DFT results

[ωB97M-V//ωB97X-D3(BJ)] the gas-phase dissociation InCl2(NMe3)⁺ → InCl2⁺ + NMe3 (remark: not checked against measurements): ΔE_diss(0 K) = 2.55 eV
[ωB97M-V//ωB97X-D3(BJ)] gas-phase Ru-atom loss from the Ru(CO)⁺ cation to form CO⁺ (remark: not checked against measurements; an atom's spin-orbit lowering may be too small): ΔE_diss(0 K) = 8.72 eV
[ωB97M-V//ωB97X-D3(BJ)] breakup of the free negative ion GeOI2⁻ into GeOI and I⁻ fragments (remark: not checked against measurements): ΔE_diss(0 K) = 1.76 eV
[ωB97M-V//ωB97X-D3(BJ)] the gas-phase dissociation AlMe2(OCH2CF3)⁺ (rearranged) → AlMe(OCH2CF3)⁺ (rearranged) + CH3 (remark: not checked against measurements): ΔE_diss(0 K) = 0.72 eV
[ωB97M-V//ωB97X-D3(BJ)] gas-phase dissociation InBr3(SMe2)⁺ (in loosely held pieces) → InBr3 + Me2S⁺ (remark: not checked against measurements; DFT may falsely share the charge between the ion's pieces): ΔE_diss(0 K) = 0.58 eV
[ωB97M-V//ωB97X-D3(BJ)] gas-phase dissociation Co(MeCp)(CO)⁺ → Co(MeCp) + CO⁺ (remark: not checked against measurements; a ground state's spin is unsure): ΔE_diss(0 K) = 8.98 eV
[ωB97M-V//ωB97X-D3(BJ)] formation of the F⁺ fragment ion from gaseous SnF(OH)2⁺ by neutral loss of Sn(OH)2 (remark: not checked against measurements): ΔE_diss(0 K) = 11.61 eV
[ωB97M-V//ωB97X-D3(BJ)] elimination of neutral NH3 from gaseous GeH2(NH3)⁻ (a loosely bound anionic complex) to form GeH2⁻ (remark: not checked against measurements): ΔE_diss(0 K) = 0.23 eV
[ωB97M-V//ωB97X-D3(BJ)] the gas-phase dissociation Ti(NH2)3(NMe2)⁺ → Ti(NH2)2(NMe2)⁺ + NH2 (remark: not checked against measurements): ΔE_diss(0 K) = 2.59 eV
[ωB97M-V//ωB97X-D3(BJ)] gas-phase dissociation SiCl3(dmae)⁻ → SiCl2(dmae)⁻ (as loosely held pieces) + Cl, dmae: 2-dimethylaminoethoxo (remark: not checked against measurements): ΔE_diss(0 K) = 2.55 eV
[ωB97M-V//ωB97X-D3(BJ)] gas-phase dissociation 4-ClC6H4NH2⁺ → C6H5ClN (SMILES [NH]c1ccc(Cl)cc1) + H⁺, parent molecule: 4-chloroaniline (remark: not checked against measurements): ΔE_diss(0 K) = 9.74 eV
[ωB97M-V//ωB97X-D3(BJ)] gas-phase dissociation GeCl3(OEt)⁻ → GeCl2(OEt) + Cl⁻ (remark: not checked against measurements): ΔE_diss(0 K) = 1.91 eV
[ωB97M-V//ωB97X-D3(BJ)] gas-phase fragmentation [Ru(C2H4)(CO)3]⁺ → [Ru(CO)3]⁺ + C2H4 (remark: not checked against measurements; far from the other functionals): ΔE_diss(0 K) = 1.64 eV
[ωB97M-V//ωB97X-D3(BJ)] the gas-phase dissociation ClO3F⁻ → ClO2F + O⁻ (remark: not checked against measurements): ΔE_diss(0 K) = 3.33 eV
[ωB97M-V//ωB97X-D3(BJ)] NH2⁻ + NbO(NH2) fragmentation channel of gas-phase NbO(NH2)2⁻ (remark: not checked against measurements): ΔE_diss(0 K) = 4.50 eV
[ωB97M-V//ωB97X-D3(BJ)] the gas-phase dissociation GeCl3(NCO)⁺ → GeCl3⁺ + NCO (remark: not checked against measurements): ΔE_diss(0 K) = 1.34 eV